Calculated properties

* amorphous InGaZnO_x (In/Ga/Zn molar ratio 3/2/1), O atom (neighbours Ga at 1.89 Å (which has 4 O), In at 2.06 Å (5 O), In at 2.16 Å (6 O)), melt-quench model no. 8, without defects, 1 eV smearing, energy calibration from the experimental ZnO peak position: r2SCAN with a full core hole (remark: such values missed their lab check; a learned potential made the glass) onset of the O K-edge absorption (where the cross-section reaches 0.25 Mb) 531.78 eV, centroid of the O K-edge absorption (over 528 to 548 eV) 538.31 eV, peak energy of the O K-edge absorption (1st of 3 peaks) 533.2 eV, peak energy of the O K-edge absorption (2nd of 3 peaks) 534.4 eV, peak energy of the O K-edge absorption (3rd of 3 peaks) 537.6 eV
* amorphous oxide of In and Ga in the atomic ratio 2:1, O atom (neighbours Ga at 1.89 Å (which has 4 O), Ga at 1.93 Å (4 O), In at 2.17 Å (5 O), In at 2.56 Å (5 O); 1.69 Å from the defect) at an O vacancy (charge +2; the missing O was bonded to 3 In and 1 Ga; nearest metals In at 2.1 Å, Ga at 2.1 Å, In at 2.4 Å, In at 2.7 Å and Ga at 3.1 Å), broadening = 1 eV, energy calibrated to expt. ZnO peak: LAK with a full core hole on r2SCAN geometries (remark: such values missed their lab check; a learned potential made the glass) onset of the O K-edge absorption (where the cross-section reaches 0.25 Mb) 532.51 eV, centroid of the O K-edge absorption (over 528 to 548 eV) 538.54 eV, peak energy of the O K-edge absorption (1st of 3 peaks) 534.5 eV, peak energy of the O K-edge absorption (2nd of 3 peaks) 536.7 eV, peak energy of the O K-edge absorption (3rd of 3 peaks) 546.1 eV
* amorphous oxide of Ga and Zn in the atomic ratio 1:2, O atom (neighbours Ga at 1.84 Å (which has 4 O), Ga at 1.84 Å (4 O), Ga at 1.96 Å (5 O)), melt-quench model no. 4, without defects, 1 eV smearing, energy calibration from the experimental ZnO peak position: r2SCAN with a full core hole (remark: such values missed their lab check; a learned potential made the glass) onset of the O K-edge absorption (where the cross-section reaches 0.25 Mb) 532.57 eV, centroid of the O K-edge absorption (over 528 to 548 eV) 539.12 eV, peak energy of the O K-edge absorption (1st of 3 peaks) 534.2 eV, peak energy of the O K-edge absorption (2nd of 3 peaks) 536.9 eV, peak energy of the O K-edge absorption (3rd of 3 peaks) 540.4 eV
* amorphous oxide of In and Zn in the atomic ratio 2:1, O atom (neighbours In at 2.10 Å (which has 4 O), In at 2.11 Å (5 O), In at 2.17 Å (5 O); 1.89 Å from the defect) at an O vacancy (charge +2; the missing O was bonded to 2 In and 1 Zn; nearest metals In at 2.4 Å, Zn at 2.6 Å, In at 2.8 Å, In at 3.0 Å and In at 3.1 Å), broadening = 1 eV, energy calibrated to expt. ZnO peak: LAK with a full core hole on r2SCAN geometries (remark: such values missed their lab check; a learned potential made the glass) onset of the O K-edge absorption (where the cross-section reaches 0.25 Mb) 531.34 eV, centroid of the O K-edge absorption (over 528 to 548 eV) 538.25 eV, peak energy of the O K-edge absorption (1st of 3 peaks) 533.2 eV, peak energy of the O K-edge absorption (2nd of 3 peaks) 537.1 eV, peak energy of the O K-edge absorption (3rd of 3 peaks) 546.2 eV
* amorphous In-Ga-Zn oxide (In:Ga:Zn = 2:3:1), O atom (neighbours Zn at 1.88 Å (which has 4 O), In at 2.07 Å (5 O), In at 2.09 Å (6 O)), defect-free, quenched sample 4, 1 eV broadening, energy scale calibrated to ZnO's measured peak: LAK with a full core hole on r2SCAN geometries (remark: such values missed their lab check; a learned potential made the glass) onset of the O K-edge absorption (where the cross-section reaches 0.25 Mb) 531.42 eV, centroid of the O K-edge absorption (over 528 to 548 eV) 538.47 eV, peak energy of the O K-edge absorption (1st of 4 peaks) 533.4 eV, peak energy of the O K-edge absorption (2nd of 4 peaks) 536.6 eV, peak energy of the O K-edge absorption (3rd of 4 peaks) 540.5 eV, peak energy of the O K-edge absorption (4th of 4 peaks) 543.6 eV
* amorphous In-Ga-Zn oxide (In:Ga:Zn = 10:1:1), O atom (neighbours In at 2.00 Å (which has 5 O), In at 2.09 Å (5 O), In at 2.12 Å (6 O)), defect-free, quenched sample 7, 1 eV broadening, energy scale calibrated to ZnO's measured peak: r2SCAN with half a core hole (remark: such values missed their lab check; a learned potential made the glass) onset of the O K-edge absorption (where the cross-section reaches 0.25 Mb) 531.20 eV, centroid of the O K-edge absorption (over 528 to 548 eV) 538.63 eV, peak energy of the O K-edge absorption (1st of 4 peaks) 533.1 eV, peak energy of the O K-edge absorption (2nd of 4 peaks) 536.9 eV, peak energy of the O K-edge absorption (3rd of 4 peaks) 542.0 eV, peak energy of the O K-edge absorption (4th of 4 peaks) 544.1 eV
* amorphous oxide of In and Zn in the atomic ratio 1:2, O atom (neighbours Zn at 1.96 Å (which has 4 O), Zn at 1.98 Å (4 O), Zn at 1.99 Å (4 O), In at 2.09 Å (5 O)), melt-quench model no. 4, without defects, 1 eV smearing, energy calibration from the experimental ZnO peak position: r2SCAN with a full core hole (remark: such values missed their lab check; a learned potential made the glass) onset of the O K-edge absorption (where the cross-section reaches 0.25 Mb) 532.01 eV, centroid of the O K-edge absorption (over 528 to 548 eV) 538.65 eV, peak energy of the O K-edge absorption (1st of 3 peaks) 535.1 eV, peak energy of the O K-edge absorption (2nd of 3 peaks) 537.7 eV, peak energy of the O K-edge absorption (3rd of 3 peaks) 540.0 eV
* amorphous InGaZnO_x (In/Ga/Zn molar ratio 3/1/2), O atom (of a hydroxyl; neighbours Ga at 1.86 Å (which has 5 O), In at 2.11 Å (6 O); H at 1.015 Å; 1.01 Å from the defect) at interstitial H (charge +1; as a hydroxyl; nearest metals Ga at 2.3 Å, In at 2.7 Å, In at 2.7 Å, In at 2.9 Å and In at 2.9 Å), broadening = 1 eV, energy calibrated to expt. ZnO peak: r2SCAN with a full core hole (remark: such values missed their lab check; a learned potential made the glass; includes a lasting rearrangement of the glass) onset of the O K-edge absorption (where the cross-section reaches 0.25 Mb) 533.44 eV, centroid of the O K-edge absorption (over 528 to 548 eV) 540.17 eV, peak energy of the O K-edge absorption (1st of 2 peaks) 540.1 eV, peak energy of the O K-edge absorption (2nd of 2 peaks) 545.6 eV
* amorphous oxide of Ga and Zn in the atomic ratio 1:1, O atom (neighbours Ga at 1.92 Å (which has 4 O), Ga at 1.95 Å (4 O), Ga at 1.98 Å (4 O), Zn at 2.22 Å (4 O)), melt-quench model no. 5, without defects, 1 eV smearing, energy calibration from the experimental ZnO peak position: r2SCAN with half a core hole (remark: such values missed their lab check; a learned potential made the glass) onset of the O K-edge absorption (where the cross-section reaches 0.25 Mb) 533.44 eV, centroid of the O K-edge absorption (over 528 to 548 eV) 538.84 eV, peak energy of the O K-edge absorption (1st of 2 peaks) 535.8 eV, peak energy of the O K-edge absorption (2nd of 2 peaks) 537.7 eV
* amorphous oxide of In and Ga in the atomic ratio 1:1, O atom (neighbours Ga at 2.01 Å (which has 5 O), In at 2.12 Å (5 O), In at 2.16 Å (5 O), In at 2.32 Å (5 O); 2.4 Å from the defect) at an O vacancy (charge +2; the missing O was bonded to 1 In and 2 Ga; nearest metals Ga at 1.9 Å, Ga at 2.1 Å, In at 2.4 Å, In at 3.4 Å and In at 3.6 Å), broadening = 1 eV, energy calibrated to expt. ZnO peak: r2SCAN with half a core hole (remark: such values missed their lab check; a learned potential made the glass) onset of the O K-edge absorption (where the cross-section reaches 0.25 Mb) 531.96 eV, centroid of the O K-edge absorption (over 528 to 548 eV) 538.53 eV, peak energy of the O K-edge absorption (1st of 3 peaks) 533.5 eV, peak energy of the O K-edge absorption (2nd of 3 peaks) 538.5 eV, peak energy of the O K-edge absorption (3rd of 3 peaks) 544.8 eV
* amorphous InGaZnO_x (In/Ga/Zn molar ratio 1/2/1), random O atom, undefected: LAK with a full core hole on r2SCAN geometries (remark: such values missed their lab check; a learned potential made the glass) onset of the O K-edge absorption (where the cross-section reaches 0.25 Mb, with 1 eV broadening, calibrated to ZnO's measured peak, mean over the 7 sites where it's bonded to 2 In and 1 Ga) 531.79 eV, onset of the O K-edge absorption (where the cross-section reaches 0.25 Mb, with 1 eV broadening, calibrated to ZnO's measured peak, mean over the 6 sites where it's bonded to 2 In, 1 Ga and 1 Zn) 532.10 eV, onset of the O K-edge absorption (where the cross-section reaches 0.25 Mb, with 1 eV broadening, calibrated to ZnO's measured peak, mean over the 14 sites where it's bonded to 1 In and 2 Ga) 532.36 eV, onset of the O K-edge absorption (where the cross-section reaches 0.25 Mb, with 1 eV broadening, calibrated to ZnO's measured peak, mean over the 4 sites where it's bonded to 1 In, 2 Ga and 1 Zn) 532.66 eV, onset of the O K-edge absorption (where the cross-section reaches 0.25 Mb, with 1 eV broadening, calibrated to ZnO's measured peak, mean over the 8 sites where it's bonded to 1 In, 1 Ga and 1 Zn) 531.81 eV, onset of the O K-edge absorption (where the cross-section reaches 0.25 Mb, with 1 eV broadening, calibrated to ZnO's measured peak, mean over the 4 sites where it's bonded to 1 In, 1 Ga and 2 Zn) 532.26 eV
* am-In2O3, O atom (of a hydroxyl; neighbours In at 2.17 Å (which has 6 O), In at 2.21 Å (5 O), In at 2.38 Å (6 O); H at 0.971 Å; 0.97 Å from the defect) at interstitial H (charge +1; as a hydroxyl; nearest metals In at 2.7 Å, In at 2.7 Å, In at 2.7 Å, In at 3.2 Å and In at 3.8 Å), broadening = 1 eV, energy calibrated to expt. ZnO peak: LAK with a full core hole on r2SCAN geometries (remark: such values missed their lab check; a learned potential made the glass; the structure isn't a minimum in HSE06) onset of the O K-edge absorption (where the cross-section reaches 0.25 Mb) 533.53 eV, centroid of the O K-edge absorption (over 528 to 548 eV) 539.22 eV, peak energy of the O K-edge absorption (1st of 3 peaks) 535.5 eV, peak energy of the O K-edge absorption (2nd of 3 peaks) 539.2 eV, peak energy of the O K-edge absorption (3rd of 3 peaks) 544.2 eV
* amorphous oxide of In and Ga in the atomic ratio 1:2, O atom (neighbours Ga at 1.83 Å (which has 5 O), Ga at 1.90 Å (5 O), In at 2.23 Å (6 O)), melt-quench model no. 8, without defects, 1 eV smearing, energy calibration from the experimental ZnO peak position: r2SCAN with half a core hole (remark: such values missed their lab check; a learned potential made the glass) onset of the O K-edge absorption (where the cross-section reaches 0.25 Mb) 532.65 eV, centroid of the O K-edge absorption (over 528 to 548 eV) 539.17 eV, peak energy of the O K-edge absorption (1st of 3 peaks) 534.5 eV, peak energy of the O K-edge absorption (2nd of 3 peaks) 537.0 eV, peak energy of the O K-edge absorption (3rd of 3 peaks) 539.8 eV
* amorphous oxide of In and Ga in the atomic ratio 1:5, O atom (neighbours Ga at 1.90 Å (which has 4 O), Ga at 1.98 Å (4 O), Ga at 2.01 Å (4 O); 1.87 Å from the defect) at an O vacancy (charge +2; the missing O was bonded to 3 Ga; nearest metals Ga at 1.8 Å, Ga at 1.9 Å, Ga at 3.3 Å, Ga at 3.5 Å and Ga at 3.6 Å), broadening = 1 eV, energy calibrated to expt. ZnO peak: LAK with a full core hole on r2SCAN geometries (remark: such values missed their lab check; a learned potential made the glass; includes a lasting rearrangement of the glass) onset of the O K-edge absorption (where the cross-section reaches 0.25 Mb) 532.20 eV, centroid of the O K-edge absorption (over 528 to 548 eV) 538.57 eV, peak energy of the O K-edge absorption (1st of 5 peaks) 533.2 eV, peak energy of the O K-edge absorption (2nd of 5 peaks) 537.2 eV, peak energy of the O K-edge absorption (3rd of 5 peaks) 542.1 eV, peak energy of the O K-edge absorption (4th of 5 peaks) 544.1 eV
* amorphous oxide of In and Zn in the atomic ratio 1:3, hydroxyl's O at interstitial H (charge +1): LAK with a full core hole on r2SCAN geometries (remark: such values missed their lab check; a learned potential made the glass; some sites include a lasting rearrangement of the glass) onset of the O K-edge absorption (where the cross-section reaches 0.25 Mb, with 1 eV broadening, calibrated to ZnO's measured peak, mean over 31 sites) 533.44 eV, onset of the O K-edge absorption (where the cross-section reaches 0.25 Mb, with 1 eV broadening, calibrated to ZnO's measured peak, lowest of 31 sites) 532.92 eV, onset of the O K-edge absorption (where the cross-section reaches 0.25 Mb, with 1 eV broadening, calibrated to ZnO's measured peak, highest of 31 sites) 533.96 eV, scatter (1σ) of the onset of the O K-edge absorption (over 31 sites) 0.27 eV, onset of the O K-edge absorption (where the cross-section reaches 0.25 Mb, with 1 eV broadening, calibrated to ZnO's measured peak, mean over the 6 sites where it's bonded to 2 In and 1 Zn) 533.31 eV, onset of the O K-edge absorption (where the cross-section reaches 0.25 Mb, with 1 eV broadening, calibrated to ZnO's measured peak, mean over the 4 sites where it's bonded to 1 In and 1 Zn) 533.13 eV
* amorphous InGaZnO_x (In/Ga/Zn molar ratio 2/1/2), O atom (neighbours Zn at 2.09 Å (which has 4 O), In at 2.22 Å (5 O), In at 2.23 Å (5 O), In at 2.34 Å (7 O)), melt-quench model no. 5, without defects, 1 eV smearing, energy calibration from the experimental ZnO peak position: r2SCAN with a full core hole (remark: such values missed their lab check; a learned potential made the glass) onset of the O K-edge absorption (where the cross-section reaches 0.25 Mb) 531.37 eV, centroid of the O K-edge absorption (over 528 to 548 eV) 538.00 eV, peak energy of the O K-edge absorption (1st of 3 peaks) 532.8 eV, peak energy of the O K-edge absorption (2nd of 3 peaks) 537.1 eV, peak energy of the O K-edge absorption (3rd of 3 peaks) 539.5 eV
* amorphous Ga-Zn oxide (Ga:Zn = 5:1), O atom (neighbours Ga at 1.83 Å (which has 4 O), Ga at 1.90 Å (4 O), Zn at 1.95 Å (4 O)), defect-free, quenched sample 7, 1 eV broadening, energy scale calibrated to ZnO's measured peak: r2SCAN with a full core hole (remark: such values missed their lab check; a learned potential made the glass) onset of the O K-edge absorption (where the cross-section reaches 0.25 Mb) 532.68 eV, centroid of the O K-edge absorption (over 528 to 548 eV) 538.76 eV, peak energy of the O K-edge absorption (the only peak) 537.8 eV
* amorphous InGaZnO_x (In/Ga/Zn molar ratio 2/1/3), O atom (neighbours Ga at 1.87 Å (which has 4 O), In at 2.22 Å (5 O), In at 2.22 Å (5 O), In at 2.23 Å (6 O)), melt-quench model no. 3, without defects, 1 eV smearing, energy calibration from the experimental ZnO peak position: r2SCAN with a full core hole (remark: such values missed their lab check; a learned potential made the glass) onset of the O K-edge absorption (where the cross-section reaches 0.25 Mb) 531.73 eV, centroid of the O K-edge absorption (over 528 to 548 eV) 538.46 eV, peak energy of the O K-edge absorption (1st of 4 peaks) 533.9 eV, peak energy of the O K-edge absorption (2nd of 4 peaks) 536.3 eV, peak energy of the O K-edge absorption (3rd of 4 peaks) 539.1 eV, peak energy of the O K-edge absorption (4th of 4 peaks) 544.6 eV
* amorphous InGaZnO_x (In/Ga/Zn molar ratio 4/1/1), O atom (neighbours Zn at 1.99 Å (which has 4 O), In at 2.14 Å (5 O), In at 2.23 Å (6 O), In at 2.34 Å (6 O)), melt-quench model no. 6, without defects, 1 eV smearing, energy calibration from the experimental ZnO peak position: LAK with a full core hole on r2SCAN geometries (remark: such values missed their lab check; a learned potential made the glass) onset of the O K-edge absorption (where the cross-section reaches 0.25 Mb) 531.42 eV, centroid of the O K-edge absorption (over 528 to 548 eV) 538.02 eV, peak energy of the O K-edge absorption (1st of 4 peaks) 533.2 eV, peak energy of the O K-edge absorption (2nd of 4 peaks) 536.8 eV, peak energy of the O K-edge absorption (3rd of 4 peaks) 539.0 eV, peak energy of the O K-edge absorption (4th of 4 peaks) 544.5 eV
* amorphous oxide of Ga and Zn in the atomic ratio 2:1, O atom (neighbours Ga at 1.84 Å (which has 4 O), Ga at 1.88 Å (4 O), Ga at 1.92 Å (5 O); 1.85 Å from the defect) at an O vacancy (charge +2; the missing O was bonded to 2 Ga and 1 Zn; nearest metals Ga at 1.9 Å, Ga at 2.2 Å, Zn at 2.5 Å, Ga at 3.4 Å and Ga at 3.5 Å), broadening = 1 eV, energy calibrated to expt. ZnO peak: LAK with a full core hole on r2SCAN geometries (remark: such values missed their lab check; a learned potential made the glass) onset of the O K-edge absorption (where the cross-section reaches 0.25 Mb) 533.12 eV, centroid of the O K-edge absorption (over 528 to 548 eV) 538.83 eV, peak energy of the O K-edge absorption (1st of 2 peaks) 535.2 eV, peak energy of the O K-edge absorption (2nd of 2 peaks) 546.0 eV
* amorphous InGaZnO_x (In/Ga/Zn molar ratio 5/1/6), O atom (neighbours Zn at 1.94 Å (which has 3 O), Zn at 1.98 Å (4 O), Zn at 1.98 Å (4 O), In at 2.16 Å (5 O); 3.17 Å from the defect) at an O vacancy (charge +2; the missing O was bonded to 1 In and 2 Zn; nearest metals In at 2.2 Å, Zn at 2.7 Å, Zn at 2.8 Å, Zn at 2.8 Å and Zn at 3.0 Å), broadening = 1 eV, energy calibrated to expt. ZnO peak: LAK with a full core hole on r2SCAN geometries (remark: such values missed their lab check; a learned potential made the glass; includes a lasting rearrangement of the glass) onset of the O K-edge absorption (where the cross-section reaches 0.25 Mb) 532.00 eV, centroid of the O K-edge absorption (over 528 to 548 eV) 538.39 eV, peak energy of the O K-edge absorption (1st of 2 peaks) 534.2 eV, peak energy of the O K-edge absorption (2nd of 2 peaks) 541.4 eV
* a-InGaZnO4 (cooling rate 270 K/ps), O atom (neighbours Zn at 1.93 Å (which has 4 O), Zn at 1.99 Å (5 O), Zn at 2.03 Å (6 O), In at 2.09 Å (5 O)), melt-quench model no. 7, without defects, 1 eV smearing, energy calibration from the experimental ZnO peak position: r2SCAN with a full core hole (remark: such values missed their lab check; a learned potential made the glass) onset of the O K-edge absorption (where the cross-section reaches 0.25 Mb) 531.60 eV, centroid of the O K-edge absorption (over 528 to 548 eV) 538.83 eV, peak energy of the O K-edge absorption (1st of 3 peaks) 535.0 eV, peak energy of the O K-edge absorption (2nd of 3 peaks) 536.9 eV, peak energy of the O K-edge absorption (3rd of 3 peaks) 541.3 eV
* amorphous In-Ga-Zn oxide (In:Ga:Zn = 1:1:4), O atom (neighbours Ga at 1.86 Å (which has 4 O), Zn at 2.07 Å (5 O), Zn at 2.09 Å (4 O), In at 2.25 Å (5 O)), defect-free, quenched sample 5, 1 eV broadening, energy scale calibrated to ZnO's measured peak: LAK with a full core hole on r2SCAN geometries (remark: such values missed their lab check; a learned potential made the glass) onset of the O K-edge absorption (where the cross-section reaches 0.25 Mb) 532.01 eV, centroid of the O K-edge absorption (over 528 to 548 eV) 538.66 eV, peak energy of the O K-edge absorption (1st of 3 peaks) 533.6 eV, peak energy of the O K-edge absorption (2nd of 3 peaks) 542.1 eV, peak energy of the O K-edge absorption (3rd of 3 peaks) 547.2 eV
* amorphous InGaZnO_x (In/Ga/Zn molar ratio 3/1/1), O atom (neighbours Ga at 1.86 Å (which has 4 O), In at 2.03 Å (4 O), Zn at 2.07 Å (4 O); 2.88 Å from the defect) at an O vacancy (charge +2; the missing O was bonded to 4 In; nearest metals In at 2.2 Å, In at 2.5 Å, In at 2.6 Å, In at 2.7 Å and In at 3.1 Å), broadening = 1 eV, energy calibrated to expt. ZnO peak: r2SCAN with half a core hole (remark: such values missed their lab check; a learned potential made the glass) onset of the O K-edge absorption (where the cross-section reaches 0.25 Mb) 530.58 eV, centroid of the O K-edge absorption (over 528 to 548 eV) 538.50 eV, peak energy of the O K-edge absorption (1st of 3 peaks) 535.7 eV, peak energy of the O K-edge absorption (2nd of 3 peaks) 538.3 eV, peak energy of the O K-edge absorption (3rd of 3 peaks) 541.6 eV